When PbNiMn2O6 [R-3, rhombohedral] (double counting: following, bands: r2scan, kelvin: 600, wavelength: 633) is calculated with r2SCAN+DMFT at 600 K with no U on the anions, the paramagnet's gap in DMFT's optics is 1.8 eV, the reflectance at 633 nm by DMFT is 23 %, the absorption coefficient at 633 nm by DMFT is 3.4 per μm, the photon energy at which an insulator's absorption reaches 5 per μm by DMFT is 2.0 eV and the solar absorptance of an insulator's 200 nm film by DMFT is 36 %. We ran HSE06 on AgTcO4 [I41/amd, tetragonal] and found that its theoretical band gap is 3.1 eV. When Ca3MgZn6N6F2 [R3m, rhombohedral] is calculated with r2SCAN, the volume is 12 Å³/atom. When Bi2MnTiO6 [R3, rhombohedral] is calculated with r2SCAN+U, at 0 K, by one route, the spontaneous polarisation is 109.5 μC/cm². When Bi4Ge3Se6S6 [R3c] is calculated with r2SCAN, the magnetic moment is 0.0 μB/atom. We ran r2SCAN on YZr2Co3Sb2Te [P3m1] and found that its bulk modulus is 127 GPa. We ran derived from AMSET without the carriers' screening of phonons (r2SCAN's bands fitted to HSE06's, with spin-orbit coupling), and from the phonons' Boltzmann equation (r2SCAN) on CuZn2Au3Si2Te8 [P2, monoclinic] and found that its peak figure of merit with holes at 600 K for the lattice scaled from 300 K is 0.48. We ran PBEsol on ZnGa3 [Pm-3m, cubic] and found that its magnetic moment is 0.0 μB/atom.